First-principles data

Task: estimate the HSE06 hybrid DFT result for interstitial Si in 3C-SiC (space group F-43m) (3C polytype, charge +1, spin 1/2, about Cs symmetry, nucleus: C with 4 Si at 1.75 to 1.93 Å, 1.75 Å from the atom with the most spin) (remark: this charge is never the stable one; the state is in doubt).
Answer: isotropic ¹³C hyperfine coupling constant 15.1 MHz, dipolar ¹³C hyperfine coupling constant T (A∥ = a_iso + 2T) 2.82 MHz, Voronoi spin population of the atom 0.026 electrons, atomic s spin population ρs (PAW sphere) 0.002 electrons and PAW-sphere p spin population of the atom 0.010 electrons